DFT results

r2SCAN meta-GGA run on wurtzite GaN (P6₃mc, no. 186), substitutional As impurity at the N site (As_N), uncharged finished: on-site force constant of As (softest direction) = 21.8 eV/Å², on-site force constant of As (intermediate direction) = 21.8 eV/Å², on-site force constant of As (stiffest direction) = 22.4 eV/Å²